Calculations on Cu2K2RbCl7 in I4/mmm, No. 139 with r2SCAN meta-GGA yield a paramagnetic Curie–Weiss temperature of -91 K.

Calculations on C17H16N2S3 in P-1, No. 2 with r²SCAN+rVV10 yield an average C Bader charge of 0.07 e, an average H Bader charge of 0.06 e, an average N Bader charge of -1.28 e and an average S Bader charge of 0.15 e.

Calculations on Sn3Sc5 in P63/mcm, No. 193 with r2SCAN meta-GGA yield a second-order elastic constant C11 of 167 GPa, a second-order elastic constant C12 of 53.4 GPa, a second-order elastic constant C13 of 32.3 GPa, a second-order elastic constant C33 of 134 GPa and a second-order elastic constant C44 of 53.7 GPa.

With r²SCAN+rVV10, we obtain for Rb3Np2S7 in Cmmm a neptunium 6d density of states at the Fermi energy per eV per neptunium atom of 0.025, a neptunium 5f density of states at the Fermi energy per eV per neptunium atom of 0.58 and a sulfur 3p density of states at the Fermi energy per eV per sulfur atom of 0.080.